a-HfO₂ (6.7 OH/nm²), reaction [C4H9S]* + HfCp(OMe)3 → OMe* + [C4H9S]Hf(C5H5)(OMe)2 (HfCp(OMe)3 = (cyclopentadienyl)trimethoxohafnium) at a full inhibitor layer of butanethiol (bound by BuSH + OH* → C4H9S* + H2O; 3.3 per nm²), 1.19 nm² cell
functional: HSE06-D3(BJ)//r2SCAN+rVV10
remark: not checked against measurements; in the adsorbed product the ligand only bridges to the surface; one patch of a glass that a learned potential made
reaction energy (from the separated reactants to the adsorbed products): -0.50 eV

a-SiO₂ (4.1 OH/nm²), reaction CoCp(CO)2 → Co(C5H5)(CO)* + CO (CoCp(CO)2 = dicarbonyl(cyclopentadienyl)cobalt) at a full inhibitor layer of acetic acid (bound by AcOH + OH* → C2H3O2* + H2O; 3.4 per nm²), less one molecule per cell,, 1.45 nm² cell
functional: HSE06-D3(BJ)//r2SCAN+rVV10
remark: not checked against measurements; one patch of a glass that a learned potential made; the slab has a lower form
reaction energy (from the separated reactants to the adsorbed products): 1.16 eV
reaction energy (from the separated reactants to the separated products): 1.38 eV

(2×1)-O/W(110) with 1/2 ML of O at 3-fold sites, reaction RuO4 → RuO3* + O*, 1.13 nm² cell
functional: r2SCAN+rVV10
remark: not checked against measurements; other bonds change too
reaction energy (from the separated reactants to the adsorbed products): -7.46 eV

bare TiN(100), reaction Mo(CO)6 → Mo(CO)5* + CO* at a full inhibitor layer of ethanol (bound by EtOH → C2H5O* + ½ H2; 6.7 per nm²), less one molecule per cell,, 1.78 nm² cell
functional: optB88-vdW//r2SCAN+rVV10
remark: not checked against measurements; a product has no bond to the surface, and might desorb
reaction energy (from the separated reactants to the adsorbed products): 0.33 eV

bare Ru(0001), reaction C7H18NSi* + H2O → SiMe3(NEt2) + OH* at a full inhibitor layer of (diethylamino)trimethylsilane (bound by SiMe3(NEt2) → SiC7H18N* + ½ H2; 1.9 per nm²), 1.57 nm² cell
functional: rev-vdW-DF2//r2SCAN+rVV10
remark: r2SCAN+rVV10 missed its lab check on layers' densities and losses; other bonds change too
reaction energy (from the separated reactants to the separated products): 0.53 eV
desorption energy of the gaseous product: 0.94 eV